According to CCSD(T)//ωB97X-D3(BJ), the gas-phase dissociative ionization e⁻ + SiCl2(OMe) → SiCl(OMe) + Cl⁺ + 2 e⁻ (remark: not checked against measurements) has a thermochemical reaction threshold ΔE(0 K) of 15.53 eV.
At the ωB97M-V//ωB97X-D3(BJ) level, the gas-phase ion-pair formation e⁻ + tBuCOOH → tBu⁺ + HOCO⁻ + e⁻ (parent molecule: pivalic acid) (remark: not checked against measurements) shows a thermochemical reaction threshold ΔE(0 K) of 8.95 eV.
According to ωB97M-V//ωB97X-D3(BJ), the gas-phase dissociative ionization e⁻ + n-C3F7OCF=CF2 → CF2CFOCF2CF2⁺ (rearranged) + CF3 + 2 e⁻ (parent molecule: perfluoro(propyl vinyl ether)) has a thermochemical reaction threshold ΔE(0 K) of 12.00 eV.
At the B2GP-PLYP-D3(BJ)//ωB97X-D3(BJ) level, the gas-phase dissociative ionization e⁻ + S(OH) → S + OH⁺ + 2 e⁻ (remark: not checked against measurements) shows a thermochemical reaction threshold ΔE(0 K) of 16.11 eV.
At the CCSD(T)//ωB97X-D3(BJ) level, the gas-phase dissociative electron attachment e⁻ + SiMe(NH2) → Si(NH2)⁻ + CH3 (remark: not checked against measurements; a ground state's spin is unsure) shows a thermochemical reaction threshold ΔE(0 K) of 3.06 eV.
According to r²SCAN-D4//ωB97X-D3(BJ), the gas-phase ion-pair formation e⁻ + IrCp(CNMe) → IrCp⁺ + CNMe⁻ (as loosely held pieces) + e⁻ (CNMe: methyl isocyanide) (remark: not checked against measurements; a ground state's spin is unsure) has a thermochemical reaction threshold ΔE(0 K) of 9.93 eV.
According to PBE0-D3(BJ)//ωB97X-D3(BJ), dissociative ionization of gaseous H₂S₂ into HSS + H⁺ + 2 e⁻ by electron impact (parent molecule: disulfane) (remark: not checked against measurements) has a thermochemical reaction threshold ΔE(0 K) of 16.60 eV.
According to PBE0-D3(BJ)//ωB97X-D3(BJ), the gas-phase dissociative electron attachment e⁻ + ZnMeCl → ZnMe⁻ + Cl (remark: not checked against measurements) has a thermochemical reaction threshold ΔE(0 K) of 3.87 eV.
According to B2GP-PLYP-D3(BJ)//ωB97X-D3(BJ), the ionizing electron–AlCl₂(NH₂) collision producing AlCl₂ + NH₂⁺ + 2e in the gas phase (remark: not checked against measurements) has a thermochemical reaction threshold ΔE(0 K) of 15.62 eV.
According to B2GP-PLYP-D3(BJ)//ωB97X-D3(BJ), the gas-phase dissociative electron attachment e⁻ + tBuCHO → tBu⁻ + HCO (parent molecule: 2,2-dimethylpropanal) (remark: not checked against measurements) has a thermochemical reaction threshold ΔE(0 K) of 3.45 eV.
According to ωB97M-V//ωB97X-D3(BJ), electron-impact cracking of NbF₂Cl₃ gas to NbFCl₃⁺ + F + 2e⁻ (remark: not checked against measurements) has a thermochemical reaction threshold ΔE(0 K) of 12.67 eV.
According to ωB97M-V//ωB97X-D3(BJ), the gas-phase dissociative ionization e⁻ + SiCl3(OPh) → SiCl3⁺ + OPh + 2 e⁻ (remark: not checked against measurements) has a thermochemical reaction threshold ΔE(0 K) of 11.99 eV.